Calculated properties

r2SCAN+U+rVV10 predicts that Mn3K6Br14 (space group P3) has a mean Bader charge (K) of 0.85 e, a mean Bader charge (Mn) of 1.35 e and a mean Bader charge (Br) of -0.65 e. r2SCAN predicts that Ru5Ta2B2P (space group P4/mbm) has a field gradient Vzz (Ta) of 24.8 ×10²¹ V/m², a field gradient's asymmetry (Ta) of 0.79, a quadrupole coupling size (Ta) of 1903 MHz, a highest NQR line (Ta) of 381 MHz, a field gradient Vzz (B) of -0.19 ×10²¹ V/m² and a field gradient's asymmetry (B) of 0.23.